First-principles data

| compound | symmetry | functional | result |
|---|---|---|---|
| AgIn2SbTe2 | Cmc2_1, No. 36 | r2SCAN+rVV10 | average QTAIM charge of Ag 0.01 e; average QTAIM charge of In 0.69 e; average QTAIM charge of Sb -0.23 e; average QTAIM charge of Te -0.59 e |
| Na3Ni3IO8 | R-3m, No. 166 | r2SCAN+U | nickel site moment 1.69 μ_B |
| C8H18Cl2N6O4Pt | P-1 | r2SCAN+rVV10 | E_hull 141 meV/atom; E_coh 4.37 eV/atom; density 2.46 g/cm^3; formation energy E_f calculated with spin–orbit coupling (SOC) -0.457 eV/atom |
| Ta2RuPt | P4/mmm | r²SCAN | g(E_F) 0.72 per eV per atom |